DFT results

compound  method  remark  formation energy when neutral (from hcp Co, O2 gas, bcc W and solid Se) [eV]
adjacent substitutional cobalt (on the tungsten site) and oxygen (on the selenium site) in free-standing monolayer 2H-WSe₂  HSE06 hybrid DFT  a hybrid suits the metal reservoir poorly; not checked against measurements  1.68